Calculated properties

gaseous CHClI2, name: chlorodiiodomethane by binary-encounter-Bethe (BEB) theory on Hartree-Fock orbitals with an ωB97M-V threshold (remark: this method missed its lab check) → peak total electron-impact ionization cross section 15.3 Å²
gaseous ZrCp, name: (cyclopentadienyl)zirconium by binary-encounter-Bethe (BEB) theory on G0W0 levels//ωB97X-D3(BJ) (remark: not checked against measurements; a ground state's spin is unsure) → peak total electron-impact ionization cross section 20.4 Å², electron energy at the peak of the ionization cross section 60 eV
gaseous MgH(NMe2), name: (dimethylamido)hydridomagnesium by binary-encounter-Bethe (BEB) theory on G0W0 levels//ωB97X-D3(BJ) (remark: this method missed its lab check) → peak total electron-impact ionization cross section 12.4 Å²
gaseous SiF3(NCO), name: trifluoro(isocyanato)silane by binary-encounter-Bethe (BEB) theory on Hartree-Fock orbitals with an ωB97M-V threshold (remark: this method missed its lab check) → peak total electron-impact ionization cross section 8.34 Å²